Computed values

| crystal | space group | system | method | remark | result |
|---|---|---|---|---|---|
| hexagonal WS2 (tungsten disulfide) | P63/mmc, hexagonal | 2H, uniaxial tensile stress along [2-1-10] | optB88-vdW | - | tensile stress (true) at 1% extension 2.11 GPa; tensile stress (true) at 2.5% extension 4.94 GPa; tensile stress (true) at 5% extension 8.96 GPa; tensile stress (true) at 7.5% extension 12.1 GPa; tensile stress (true) at 10% extension 14.6 GPa; tensile stress (true) at 12.5% extension 16.5 GPa |
| hexagonal Si (silicon) | P63/mmc, hexagonal | hexagonal-diamond structure, in tension along [2-1-10], other stresses relaxed | r2SCAN | - | tensile stress (true) at 15% extension 18.6 GPa; tensile stress (true) at 17.5% extension 20.3 GPa; tensile stress (true) at 20% extension 21.6 GPa; tensile stress (true) at 22.5% extension 22.1 GPa; tensile stress (true) at 25% extension 22.3 GPa; tensile stress (true) at 25.6% extension 22.2 GPa |
| cubic Al3Sc (scandium trialuminide) | Pm-3m, cubic | L12 structure, tension along [111] at a constant negative pressure of −2 GPa, other stresses relaxed, stress and strain taken relative to the hydrostatic state | RPBE | - | tensile stress (true) at 15% extension 11.1 GPa; tensile stress (true) at 17.5% extension 11.4 GPa; tensile stress (true) at 20% extension 11.5 GPa; tensile stress (true) at 22.5% extension 11.5 GPa; tensile stress (true) at 25% extension 11.5 GPa; tensile stress (true) at 27.5% extension 11.4 GPa |
| ZrN | Fm-3m | in tension along [110], other stresses relaxed | PBEsol | - | tensile stress (true) at 1% extension 3.52 GPa; tensile stress (true) at 2.5% extension 8.58 GPa; tensile stress (true) at 5% extension 16.4 GPa; tensile stress (true) at 7.5% extension 23.4 GPa; tensile stress (true) at 10% extension 29.9 GPa; tensile stress (true) at 12.5% extension 35.1 GPa |
| tetragonal NbAl3 (niobium trialuminide) | I4/mmm, tetragonal | D022 lattice held at a constant hydrostatic pressure of 8 GPa and strained in tension along [100], other stresses relaxed, stress and strain counted from the state at pressure | RPBE | past the first instability in r2SCAN | tensile stress (true) at 14.5% extension 24.1 GPa; tensile stress (true) at 15% extension 23.8 GPa; tensile stress (true) at 15.6% extension 23.3 GPa; tensile stress (true) at 16.2% extension 22.0 GPa; tensile stress (true) at 17.5% extension 2.72 GPa |
| tetragonal Ti2N (dititanium nitride) | P42/mnm, tetragonal | anti-rutile-type structure, in tension along [100], other stresses relaxed | r2SCAN | - | tensile stress (true) at 30% extension 30.1 GPa; tensile stress (true) at 32.5% extension 30.0 GPa; tensile stress (true) at 35% extension 29.7 GPa; tensile stress (true) at 37.5% extension 29.4 GPa |
| cubic InAs (indium arsenide) | F-43m, cubic | under uniaxial strain perpendicular to (100), in-plane lattice parameters fixed | PBEsol | - | tensile stress (true) at 18% extension 10.8 GPa; tensile stress (true) at 21% extension 11.9 GPa; tensile stress (true) at 24% extension 12.8 GPa; tensile stress (true) at 27% extension 13.5 GPa; tensile stress (true) at 30% extension 13.9 GPa; tensile stress (true) at 33% extension 14.2 GPa |
| orthorhombic NiSi (nickel monosilicide) | Pnma, orthorhombic | structure type MnP, lattice parameters b < a < c, loaded normal to (001) under uniaxial strain conditions, zero lateral strain | r2SCAN | the structure may change to another form before the highest stress; not well converged with the k-mesh, so an early peak may not be real; past the first instability in r2SCAN | tensile stress (true) at 30% extension 29.2 GPa; tensile stress (true) at 33% extension 29.5 GPa; tensile stress (true) at 34.5% extension 29.1 GPa; tensile stress (true) at 36% extension 13.4 GPa |
| Ga2O3 | R-3c | corundum-type structure, in tension along [0001], other stresses relaxed | RPBE | past the first instability in r2SCAN | tensile stress (true) at 12.5% extension 30.0 GPa; tensile stress (true) at 15% extension 34.0 GPa; tensile stress (true) at 16.8% extension 35.1 GPa; tensile stress (true) at 17.5% extension 35.0 GPa; tensile stress (true) at 18.1% extension 34.8 GPa; tensile stress (true) at 18.8% extension 33.6 GPa |
| Cu (copper) | Fm-3m, cubic | ordered substitutional alloy with Se occupying 1/16 of the Cu sites, neutral Im-3m Cu15Se cell, [110] uniaxial tensile loading, all other stresses relaxed to zero | r2SCAN | - | tensile stress (true) at 8.8% extension 4.29 GPa; tensile stress (true) at 9.4% extension 4.19 GPa; tensile stress (true) at 10% extension 4.10 GPa |
| HfS2 | P-3m1 | 1T polytype, in tension along [10-10], other stresses relaxed | rev-vdW-DF2 | - | tensile stress (true) at 1% extension 1.33 GPa; tensile stress (true) at 2.5% extension 3.26 GPa; tensile stress (true) at 5% extension 6.24 GPa; tensile stress (true) at 7.5% extension 8.89 GPa; tensile stress (true) at 10% extension 11.2 GPa; tensile stress (true) at 12.5% extension 13.2 GPa |
| hexagonal SiC (silicon carbide) | P63mc, hexagonal | wurtzite, uniaxial tension along [2-1-10], all other stress components relaxed | RPBE | - | tensile stress (true) at 1% extension 4.51 GPa; tensile stress (true) at 2.5% extension 10.8 GPa; tensile stress (true) at 5% extension 20.3 GPa; tensile stress (true) at 7.5% extension 28.4 GPa; tensile stress (true) at 10% extension 35.4 GPa; tensile stress (true) at 12.5% extension 41.1 GPa |
| cubic TiN (titanium nitride) | Fm-3m, cubic | relaxed [111] tensile loading at a fixed hydrostatic pressure of 8 GPa, with the pressurized crystal as the stress and strain reference | RPBE | past the first instability in r2SCAN | tensile stress (true) at 17.5% extension 65.1 GPa |
| hexagonal InN (indium nitride) | P63mc, hexagonal | wurtzite, uniaxial tension along [10-10], all other stress components relaxed | RPBE | - | tensile stress (true) at 1% extension 1.45 GPa; tensile stress (true) at 2.5% extension 3.66 GPa; tensile stress (true) at 5% extension 7.29 GPa; tensile stress (true) at 7.5% extension 10.8 GPa; tensile stress (true) at 10% extension 13.9 GPa; tensile stress (true) at 12.5% extension 16.8 GPa |
| Ge (germanium) | Fd-3m, cubic | ordered substitutional alloy with Sn occupying 1/16 of the Ge sites, Ge15Sn (R3m), uncharged cell, stretched in the [111] direction with all other strains free to relax | r2SCAN | - | tensile stress (true) at 15% extension 13.3 GPa; tensile stress (true) at 17.5% extension 13.4 GPa; tensile stress (true) at 20% extension 13.1 GPa |
| VN | Fm-3m | in tension along [111], other stresses relaxed | r2SCAN | in r2SCAN the structure is unstable, or nearly so, even before it's strained | tensile stress (true) at 45% extension 113.4 GPa; tensile stress (true) at 47.5% extension 114.3 GPa; tensile stress (true) at 50% extension 114.5 GPa; tensile stress (true) at 52.5% extension 114.3 GPa; tensile stress (true) at 55% extension 113.7 GPa; tensile stress (true) at 57.5% extension 112.1 GPa |
| hexagonal BN (boron nitride) | P63mc, hexagonal | wurtzite, uniaxial tension along [2-1-10], all other stress components relaxed | PBEsol | past the first instability in r2SCAN | tensile stress (true) at 17.5% extension 90.6 GPa; tensile stress (true) at 20% extension 94.1 GPa; tensile stress (true) at 22.5% extension 95.9 GPa; tensile stress (true) at 25% extension 96.0 GPa; tensile stress (true) at 27.5% extension 94.7 GPa; tensile stress (true) at 30% extension 91.9 GPa |
| cubic CdS (cadmium sulfide) | F-43m, cubic | stretched along [110], otherwise unconstrained | PBEsol | - | tensile stress (true) at 15% extension 5.78 GPa; tensile stress (true) at 17.5% extension 5.97 GPa; tensile stress (true) at 20% extension 5.89 GPa; tensile stress (true) at 22.5% extension 4.81 GPa |
| Mo (molybdenum) | Im-3m, cubic | ordered substitutional alloy with Ga occupying 1/16 of the Mo sites, neutral Mo15Ga supercell, space group Pm-3m, uniaxial tension along [100], transverse stresses relaxed | PBEsol | - | tensile stress (true) at 1% extension 3.26 GPa; tensile stress (true) at 2.5% extension 7.82 GPa; tensile stress (true) at 5% extension 14.5 GPa; tensile stress (true) at 7.5% extension 19.9 GPa; tensile stress (true) at 10% extension 23.4 GPa; tensile stress (true) at 12.5% extension 24.6 GPa |
| orthorhombic TiSi2 (titanium disilicide) | Fddd, orthorhombic | C54 phase, lattice parameters b < a < c, loaded normal to the (010) planes, cell laterally clamped | PBEsol | - | tensile stress (true) at 1.2% extension 3.87 GPa; tensile stress (true) at 3% extension 9.06 GPa; tensile stress (true) at 6% extension 16.2 GPa; tensile stress (true) at 9% extension 21.7 GPa; tensile stress (true) at 12% extension 25.8 GPa; tensile stress (true) at 15% extension 28.7 GPa |
| cubic Mo3Al | Pm-3n, cubic | structure type Cr3Si, tensile axis ∥ [111], other σij = 0 | r2SCAN | - | tensile stress (true) at 15% extension 30.3 GPa; tensile stress (true) at 17.5% extension 32.5 GPa; tensile stress (true) at 20% extension 33.8 GPa; tensile stress (true) at 22.5% extension 34.0 GPa; tensile stress (true) at 25% extension 32.9 GPa |
| Ru (ruthenium) | P63/mmc, hexagonal | ordered substitutional alloy with Ti occupying 1/16 of the Ru sites, Ru15Ti (P-6m2), uncharged cell, stretched in the [0001] direction with all other strains free to relax | PBEsol | - | tensile stress (true) at 1% extension 5.43 GPa; tensile stress (true) at 2.5% extension 12.9 GPa; tensile stress (true) at 5% extension 23.7 GPa; tensile stress (true) at 7.5% extension 32.5 GPa; tensile stress (true) at 10% extension 38.0 GPa; tensile stress (true) at 11.2% extension 39.0 GPa |
| tetragonal BaTiO3 (barium titanate) | P4mm, tetragonal | tetragonal perovskite, uniaxial tension along [111], other stresses relaxed | r2SCAN | in r2SCAN the structure is unstable, or nearly so, even before it's strained; the structure may change to another form before the highest stress | tensile stress (true) at 8.4% extension 11.8 GPa; tensile stress (true) at 8.8% extension 11.9 GPa; tensile stress (true) at 10% extension 12.4 GPa; tensile stress (true) at 11.2% extension 12.6 GPa; tensile stress (true) at 11.9% extension 12.8 GPa; tensile stress (true) at 12.5% extension 12.7 GPa |
| cubic ZnTe (zinc telluride) | F-43m, cubic | stretched along [100], otherwise unconstrained | RPBE | - | tensile stress (true) at 15% extension 6.37 GPa; tensile stress (true) at 17.5% extension 7.39 GPa; tensile stress (true) at 20% extension 8.37 GPa; tensile stress (true) at 22.5% extension 9.28 GPa; tensile stress (true) at 25% extension 10.1 GPa; tensile stress (true) at 27.5% extension 10.8 GPa |
| tetragonal TiAl (titanium aluminide) | P4/mmm, tetragonal | L10, [001] uniaxial tension superposed on 2 GPa hydrostatic tension, other stresses relaxed, stress and strain zeroed at the hydrostatic state | RPBE | past the first instability in r2SCAN | tensile stress (true) at 20% extension 19.2 GPa; tensile stress (true) at 22.5% extension 20.9 GPa; tensile stress (true) at 25% extension 22.2 GPa; tensile stress (true) at 27.5% extension 23.1 GPa; tensile stress (true) at 30% extension 23.8 GPa; tensile stress (true) at 32.5% extension 24.2 GPa |
| hexagonal ZnO (zinc oxide) | P63mc, hexagonal | wurtzite, uniaxial tension along [2-1-13], all other stress components relaxed | PBEsol | - | tensile stress (true) at 15% extension 17.3 GPa; tensile stress (true) at 17.5% extension 19.4 GPa; tensile stress (true) at 19.2% extension 20.0 GPa; tensile stress (true) at 20% extension 19.9 GPa; tensile stress (true) at 20.6% extension 19.6 GPa |
| cubic Co (cobalt) | Fm-3m, cubic | stretched along [110], otherwise unconstrained | RPBE | - | tensile stress (true) at 1% extension 2.46 GPa; tensile stress (true) at 2.5% extension 5.48 GPa; tensile stress (true) at 5% extension 8.72 GPa |
| hexagonal WC (tungsten carbide) | P-6m2, hexagonal | WC-type, [0001] tension under a constant hydrostatic pressure of 4 GPa, other stress components relaxed, stress and strain relative to the hydrostatic state | RPBE | past the first instability in r2SCAN | tensile stress (true) at 15% extension 87.8 GPa; tensile stress (true) at 17.5% extension 95.0 GPa; tensile stress (true) at 20% extension 99.8 GPa; tensile stress (true) at 22.5% extension 102.6 GPa; tensile stress (true) at 25% extension 104.0 GPa; tensile stress (true) at 27.5% extension 104.6 GPa |
| cubic Pd (palladium) | Fm-3m, cubic | stretched along [100], otherwise unconstrained | PBEsol | past the first instability in r2SCAN | tensile stress (true) at 37.5% extension 28.4 GPa; tensile stress (true) at 40% extension 28.3 GPa; tensile stress (true) at 42.5% extension 28.0 GPa; tensile stress (true) at 45% extension 27.6 GPa |
| W (tungsten) | Im-3m, cubic | ordered substitutional alloy with Be occupying 1/16 of the W sites, neutral W15Be supercell, space group Pm-3m, uniaxial tension along [100], transverse stresses relaxed | RPBE | - | tensile stress (true) at 1% extension 3.40 GPa; tensile stress (true) at 2.5% extension 8.03 GPa; tensile stress (true) at 5% extension 14.7 GPa; tensile stress (true) at 7.5% extension 19.4 GPa; tensile stress (true) at 10% extension 22.0 GPa; tensile stress (true) at 12.5% extension 22.9 GPa |
| cubic BaF2 (barium fluoride) | Fm-3m, cubic | CaF2-type, under uniaxial tensile stress along [110] | r2SCAN | past the first instability in r2SCAN | tensile stress (true) at 32.5% extension 8.87 GPa |
| cubic BAs (boron arsenide) | F-43m, cubic | under uniaxial strain perpendicular to (111), in-plane lattice parameters fixed | RPBE | - | tensile stress (true) at 1.2% extension 3.63 GPa; tensile stress (true) at 3% extension 8.58 GPa; tensile stress (true) at 6% extension 15.5 GPa; tensile stress (true) at 9% extension 20.6 GPa; tensile stress (true) at 12% extension 23.8 GPa; tensile stress (true) at 14.2% extension 24.6 GPa |